Simulation summary

[DFT-PBEsol] perovskite BaTiO3/BaSnO3 (110) superlattice, alternating 2 and 2 cation planes, zero stress (remark: not checked against measurements): energy relative to 0.5 perovskite BaTiO3 + 0.5 perovskite BaSnO3 = 0.3 meV per formula unit